[scalar-relativistic ωB97M-V] isolated neutral Fe–Se atom pair, lowest-lying state found, central collision (b = 0), energy in the centre-of-mass frame (remark: not checked against measurements): minimum approach distance at an energy of 1 eV = 1.683 Å, minimum approach distance at an energy of 3 eV = 1.611 Å, minimum approach distance at an energy of 10 eV = 1.463 Å, minimum approach distance at an energy of 30 eV = 1.257 Å, minimum approach distance at an energy of 100 eV = 1.006 Å, minimum approach distance at an energy of 300 eV = 0.788 Å
[scalar-relativistic MP2] isolated neutral Ag–La atom pair, lowest-lying state found, central collision (b = 0), energy in the centre-of-mass frame (remark: not checked against measurements; less sure, as one determinant describes the pair poorly): minimum approach distance at an energy of 3 eV = 1.974 Å, minimum approach distance at an energy of 10 eV = 1.747 Å, minimum approach distance at an energy of 30 eV = 1.499 Å
[scalar-relativistic ωB97M-V] free pair of neutral barium atoms, lowest-lying state found, central collision (b = 0), energy in the centre-of-mass frame (remark: not checked against measurements): minimum approach distance at an energy of 1000 eV = 0.754 Å, minimum approach distance at an energy of 3000 eV = 0.539 Å
[scalar-relativistic ωB97M-V] an isolated pair of neutral Ar and Rh atoms, lowest electronic state found, head-on collision, by centre-of-mass energy (remark: not checked against measurements): minimum approach distance at an energy of 1 eV = 1.983 Å, minimum approach distance at an energy of 3 eV = 1.806 Å, minimum approach distance at an energy of 10 eV = 1.566 Å, minimum approach distance at an energy of 30 eV = 1.307 Å, minimum approach distance at an energy of 100 eV = 1.026 Å, minimum approach distance at an energy of 300 eV = 0.801 Å
[scalar-relativistic r2SCAN] isolated neutral Ar–In atom pair, lowest-lying state found, central collision (b = 0), energy in the centre-of-mass frame (remark: not checked against measurements): minimum approach distance at an energy of 1 eV = 2.376 Å, minimum approach distance at an energy of 3 eV = 2.063 Å, minimum approach distance at an energy of 10 eV = 1.721 Å, minimum approach distance at an energy of 30 eV = 1.418 Å, minimum approach distance at an energy of 100 eV = 1.090 Å, minimum approach distance at an energy of 300 eV = 0.824 Å
[scalar-relativistic CCSD(T)] an isolated pair of neutral B and W atoms, lowest electronic state found, head-on collision, by centre-of-mass energy (remark: not checked against measurements): minimum approach distance at an energy of 1000 eV = 0.4153 Å, minimum approach distance at an energy of 3000 eV = 0.271 Å
[scalar-relativistic ωB97M-V] isolated neutral He–Cd atom pair, lowest-lying state found, central collision (b = 0), energy in the centre-of-mass frame (remark: not checked against measurements): minimum approach distance at an energy of 1 eV = 1.941 Å, minimum approach distance at an energy of 3 eV = 1.554 Å, minimum approach distance at an energy of 10 eV = 1.200 Å, minimum approach distance at an energy of 30 eV = 0.925 Å, minimum approach distance at an energy of 100 eV = 0.649 Å, minimum approach distance at an energy of 300 eV = 0.4485 Å
[scalar-relativistic ωB97M-V] isolated neutral K–Ge atom pair, lowest-lying state found, central collision (b = 0), energy in the centre-of-mass frame (remark: not checked against measurements): minimum approach distance at an energy of 1 eV = 2.179 Å, minimum approach distance at an energy of 3 eV = 1.949 Å, minimum approach distance at an energy of 10 eV = 1.613 Å, minimum approach distance at an energy of 30 eV = 1.318 Å, minimum approach distance at an energy of 100 eV = 1.014 Å, minimum approach distance at an energy of 300 eV = 0.746 Å
[scalar-relativistic r2SCAN] isolated neutral Ge–Sn atom pair, lowest-lying state found, central collision (b = 0), energy in the centre-of-mass frame (remark: not checked against measurements): minimum approach distance at an energy of 1 eV = 1.892 Å, minimum approach distance at an energy of 3 eV = 1.795 Å, minimum approach distance at an energy of 10 eV = 1.606 Å, minimum approach distance at an energy of 30 eV = 1.379 Å, minimum approach distance at an energy of 100 eV = 1.116 Å, minimum approach distance at an energy of 300 eV = 0.890 Å
[scalar-relativistic MP2] an isolated pair of neutral Ti and Nb atoms, lowest electronic state found, head-on collision, by centre-of-mass energy (remark: not checked against measurements; far from CCSD(T), as second order isn't enough): minimum approach distance at an energy of 1 eV = 1.512 Å, minimum approach distance at an energy of 3 eV = 1.475 Å, minimum approach distance at an energy of 10 eV = 1.375 Å, minimum approach distance at an energy of 30 eV = 1.228 Å
[scalar-relativistic CCSD(T)] an isolated pair of neutral Mo atoms, lowest electronic state found, head-on collision, by centre-of-mass energy (remark: not checked against measurements): minimum approach distance at an energy of 1000 eV = 0.671 Å, minimum approach distance at an energy of 3000 eV = 0.4757 Å
[scalar-relativistic PBE0] isolated neutral Co–Ir atom pair, lowest-lying state found, central collision (b = 0), energy in the centre-of-mass frame (remark: not checked against measurements): minimum approach distance at an energy of 300 eV = 0.856 Å, minimum approach distance at an energy of 1000 eV = 0.648 Å, minimum approach distance at an energy of 3000 eV = 0.4732 Å
[scalar-relativistic CCSD(T)] isolated neutral Mn–Bi atom pair, lowest-lying state found, central collision (b = 0), energy in the centre-of-mass frame (remark: not checked against measurements; lacks spin-orbit coupling, which matters here): minimum approach distance at an energy of 1 eV = 2.148 Å, minimum approach distance at an energy of 3 eV = 1.977 Å, minimum approach distance at an energy of 10 eV = 1.729 Å, minimum approach distance at an energy of 30 eV = 1.466 Å, minimum approach distance at an energy of 100 eV = 1.171 Å, minimum approach distance at an energy of 300 eV = 0.905 Å
[scalar-relativistic Hartree-Fock] isolated neutral Ag–Re atom pair, lowest-lying state found, central collision (b = 0), energy in the centre-of-mass frame (remark: not checked against measurements; lacks spin-orbit coupling, which matters here): minimum approach distance at an energy of 1 eV = 2.309 Å, minimum approach distance at an energy of 3 eV = 2.098 Å, minimum approach distance at an energy of 10 eV = 1.807 Å, minimum approach distance at an energy of 30 eV = 1.522 Å, minimum approach distance at an energy of 100 eV = 1.213 Å
[scalar-relativistic CCSD(T)] isolated neutral O–Mg atom pair, lowest-lying state found, central collision (b = 0), energy in the centre-of-mass frame (remark: not checked against measurements; less sure, as one determinant describes the pair poorly): minimum approach distance at an energy of 1 eV = 1.369 Å
[scalar-relativistic LDA] an isolated pair of neutral Si and Ag atoms, lowest electronic state found, head-on collision, by centre-of-mass energy (remark: not checked against measurements): minimum approach distance at an energy of 1000 eV = 0.534 Å, minimum approach distance at an energy of 3000 eV = 0.3633 Å
[scalar-relativistic r2SCAN] an isolated pair of neutral V and Cd atoms, lowest electronic state found, head-on collision, by centre-of-mass energy (remark: not checked against measurements; r2SCAN's free V atom has a configuration that isn't the lowest in CCSD(T)): minimum approach distance at an energy of 1 eV = 2.161 Å, minimum approach distance at an energy of 3 eV = 1.955 Å, minimum approach distance at an energy of 10 eV = 1.659 Å, minimum approach distance at an energy of 30 eV = 1.381 Å, minimum approach distance at an energy of 100 eV = 1.079 Å
[scalar-relativistic LDA] an isolated pair of neutral He and Y atoms, lowest electronic state found, head-on collision, by centre-of-mass energy (remark: not checked against measurements): minimum approach distance at an energy of 1000 eV = 0.2523 Å, minimum approach distance at an energy of 3000 eV = 0.1429 Å
[scalar-relativistic LDA] isolated neutral Cu–Se atom pair, lowest-lying state found, central collision (b = 0), energy in the centre-of-mass frame (remark: not checked against measurements): minimum approach distance at an energy of 1000 eV = 0.573 Å, minimum approach distance at an energy of 3000 eV = 0.3995 Å
[scalar-relativistic MP2] isolated neutral S–Tc atom pair, lowest-lying state found, central collision (b = 0), energy in the centre-of-mass frame (remark: not checked against measurements): minimum approach distance at an energy of 1 eV = 1.617 Å, minimum approach distance at an energy of 3 eV = 1.558 Å, minimum approach distance at an energy of 10 eV = 1.432 Å, minimum approach distance at an energy of 30 eV = 1.251 Å, minimum approach distance at an energy of 100 eV = 1.010 Å, minimum approach distance at an energy of 300 eV = 0.784 Å
[scalar-relativistic r2SCAN] an isolated pair of neutral I and Lu atoms, lowest electronic state found, head-on collision, by centre-of-mass energy (remark: not checked against measurements): minimum approach distance at an energy of 1 eV = 2.062 Å, minimum approach distance at an energy of 3 eV = 1.985 Å, minimum approach distance at an energy of 10 eV = 1.814 Å, minimum approach distance at an energy of 30 eV = 1.575 Å, minimum approach distance at an energy of 100 eV = 1.261 Å, minimum approach distance at an energy of 300 eV = 0.993 Å
[scalar-relativistic LDA] isolated neutral Ne–I atom pair, lowest-lying state found, central collision (b = 0), energy in the centre-of-mass frame (remark: not checked against measurements): minimum approach distance at an energy of 1 eV = 2.118 Å, minimum approach distance at an energy of 3 eV = 1.850 Å, minimum approach distance at an energy of 10 eV = 1.526 Å, minimum approach distance at an energy of 30 eV = 1.243 Å, minimum approach distance at an energy of 100 eV = 0.975 Å, minimum approach distance at an energy of 300 eV = 0.742 Å
[scalar-relativistic PBE0] an isolated pair of neutral S and Os atoms, lowest electronic state found, head-on collision, by centre-of-mass energy (remark: not checked against measurements): minimum approach distance at an energy of 300 eV = 0.820 Å, minimum approach distance at an energy of 1000 eV = 0.586 Å, minimum approach distance at an energy of 3000 eV = 0.4137 Å
[scalar-relativistic r2SCAN] isolated neutral P–Ge atom pair, lowest-lying state found, central collision (b = 0), energy in the centre-of-mass frame (remark: not checked against measurements): minimum approach distance at an energy of 1000 eV = 0.4915 Å, minimum approach distance at an energy of 3000 eV = 0.3252 Å
[scalar-relativistic MP2] isolated neutral Ru–Cd atom pair, lowest-lying state found, central collision (b = 0), energy in the centre-of-mass frame (remark: not checked against measurements): minimum approach distance at an energy of 1 eV = 2.092 Å, minimum approach distance at an energy of 3 eV = 1.946 Å, minimum approach distance at an energy of 10 eV = 1.722 Å, minimum approach distance at an energy of 30 eV = 1.469 Å, minimum approach distance at an energy of 100 eV = 1.188 Å, minimum approach distance at an energy of 300 eV = 0.934 Å
[scalar-relativistic r2SCAN] isolated neutral Na–Mg atom pair, lowest-lying state found, central collision (b = 0), energy in the centre-of-mass frame (remark: not checked against measurements): minimum approach distance at an energy of 1 eV = 2.249 Å, minimum approach distance at an energy of 3 eV = 1.850 Å, minimum approach distance at an energy of 10 eV = 1.346 Å, minimum approach distance at an energy of 30 eV = 1.043 Å, minimum approach distance at an energy of 100 eV = 0.789 Å, minimum approach distance at an energy of 300 eV = 0.541 Å
[scalar-relativistic PBE0] isolated neutral K–Re atom pair, lowest-lying state found, central collision (b = 0), energy in the centre-of-mass frame (remark: not checked against measurements): minimum approach distance at an energy of 300 eV = 0.843 Å, minimum approach distance at an energy of 1000 eV = 0.609 Å, minimum approach distance at an energy of 3000 eV = 0.4317 Å
[scalar-relativistic MP2] isolated neutral As–Rb atom pair, lowest-lying state found, central collision (b = 0), energy in the centre-of-mass frame (remark: not checked against measurements): minimum approach distance at an energy of 1 eV = 2.331 Å, minimum approach distance at an energy of 3 eV = 2.051 Å, minimum approach distance at an energy of 10 eV = 1.706 Å, minimum approach distance at an energy of 30 eV = 1.418 Å, minimum approach distance at an energy of 100 eV = 1.110 Å, minimum approach distance at an energy of 300 eV = 0.844 Å
[scalar-relativistic r2SCAN] isolated neutral Sn–Xe atom pair, lowest-lying state found, central collision (b = 0), energy in the centre-of-mass frame (remark: not checked against measurements): minimum approach distance at an energy of 1000 eV = 0.743 Å, minimum approach distance at an energy of 3000 eV = 0.533 Å
[scalar-relativistic Hartree-Fock] isolated neutral Al–Y atom pair, lowest-lying state found, central collision (b = 0), energy in the centre-of-mass frame (remark: not checked against measurements): minimum approach distance at an energy of 1 eV = 2.217 Å, minimum approach distance at an energy of 3 eV = 2.010 Å, minimum approach distance at an energy of 10 eV = 1.670 Å, minimum approach distance at an energy of 30 eV = 1.350 Å, minimum approach distance at an energy of 100 eV = 1.026 Å, minimum approach distance at an energy of 300 eV = 0.738 Å
[scalar-relativistic LDA] an isolated pair of neutral Nb and Os atoms, lowest electronic state found, head-on collision, by centre-of-mass energy (remark: not checked against measurements): minimum approach distance at an energy of 300 eV = 0.940 Å, minimum approach distance at an energy of 1000 eV = 0.713 Å, minimum approach distance at an energy of 3000 eV = 0.524 Å
[scalar-relativistic Hartree-Fock] an isolated pair of neutral Sc and Ga atoms, lowest electronic state found, head-on collision, by centre-of-mass energy (remark: not checked against measurements): minimum approach distance at an energy of 1000 eV = 0.524 Å, minimum approach distance at an energy of 3000 eV = 0.3587 Å